Simulation summary

formula; case; theory; remark; transition level above valence band of In0.5Ga0.5As (+2/+1) [eV]
Ga dangling bond (backed by three As) with Si in place of the Ga near the interface of Al2O3 on In0.5Ga0.5As(110); 1.1 Å into the In0.5Ga0.5As from interface 1, the upper (110) face of In0.5Ga0.5As against Al2O3; TASK; "one site in one model; one charge is only metastable; the same calculation in HSE06 missed its lab check"; -0.13